First-principles data

According to DD-PBE0 on HSE06 geometries, a F–Ti defect pair (F_O–Ti_Hf) in monoclinic hafnia (q = -1, S = 1, 3-coordinate O site, mean O–Hf distance 2.08 Å, near-C1 symmetry) has a spin population summed over all F atoms of 0.04 electrons, a spin population summed over all Hf atoms of 0.09 electrons, a spin population summed over all O atoms of 0.23 electrons and a spin population summed over all Ti atoms of 1.64 electrons.